## Ni2MgSb (Fm-3m), silver on the nickel site (Ag_Ni), 1-in-16 replacement
DFT (r2SCAN) results
substitution energy E_sub: 1.0 eV

## GaIn5P2Sb4 (P1), tin on the indium site (Sn_In) (site 3 of 5), 1-in-10 replacement
r2SCAN+SOC results
remark: doubtful: it includes the strain energy of another functional's geometry
substitution energy E_sub: 0.9 eV

## Sn3Ge8Si3 (P1), lead on the silicon site (Pb_Si) (next to 4 Ge), 1-in-6 replacement
hybrid DFT (HSE06) results
substitution energy E_sub: 0.5 eV

## stannite SnCdCu2Se4 (I-42m), cobalt on the copper site (Co_Cu), 1-in-8 replacement
DFT (PBEsol) results
substitution energy E_sub: 0.9 eV

## AlZnNb4C2 (P-6m2), tungsten on the niobium site (W_Nb) (site 1 of 2), 1-in-16 replacement
hybrid DFT (HSE06) results
substitution energy E_sub: 1.2 eV

## Mo5B2P (Fmmm), gallium on the boron site (Ga_B), 1-in-8 replacement
r2SCAN+D3(BJ) results
substitution energy E_sub: 2.4 eV

## GeSi3C (R3m), Al substituting for Si (site 3 of 6), 1 in 18
r2SCAN+rVV10 results
substitution energy E_sub: 1.2 eV

## Sn2S3Se (P3m1), As substituting for S (site 4 of 6), 1 in 18
r2SCAN+D3(BJ) results
substitution energy E_sub: 2.2 eV

## In4Ga4As5Sb3 (Amm2), Te substituting for Sb (site 2 of 2), 1 in 6
vdW-DF3-opt1 results
remark: doubtful: it includes the strain energy of another functional's geometry
substitution energy E_sub: -0.1 eV

## Mo4Nb3Ta (Pmmm), lead on the molybdenum site (Pb_Mo) (next to 4 Nb and 4 Ta), 1-in-16 replacement
AM05 results
remark: doubtful: it includes the strain energy of another functional's geometry
substitution energy E_sub: 2.0 eV

## orthorhombic BeSiN2 (Pna21), copper on the silicon site (Cu_Si), 1-in-8 replacement
TM results
remark: doubtful: it includes the strain energy of another functional's geometry
substitution energy E_sub: 7.7 eV

## Sn3PtIr2La3 (P31m), bismuth on the tin site (Bi_Sn), 1-in-9 replacement
optPBE-vdW results
remark: doubtful: it includes the strain energy of another functional's geometry
substitution energy E_sub: 0.4 eV

## α-PbO2 (Pbcn), fluorine on the oxygen site (F_O), 1-in-16 replacement
optPBE-vdW results
remark: doubtful: it includes the strain energy of another functional's geometry
substitution energy E_sub: -2.2 eV

## AgCa2O6I (R3), platinum on the silver site (Pt_Ag), 1-in-4 replacement
WC results
remark: doubtful: it includes the strain energy of another functional's geometry
substitution energy E_sub: 1.7 eV

## Ni7Pd2Fe (P2/m), indium on the palladium site (In_Pd), 1-in-6 replacement
DFT (r2SCAN) results
substitution energy E_sub: -0.4 eV

## In9Y2Ca (P4/mmm), silver on the indium site (Ag_In) (site 1 of 4), 1-in-18 replacement
hybrid DFT (HSE06) results
substitution energy E_sub: 0.1 eV